DFT results

We ran DFT-r2SCAN on a neutral missing Au atom in MnAu2Al (No. 194) (32-atom cell, chemical potentials of the pure elements) (remark: doubtful) and found that its energy of formation is 1.25 eV.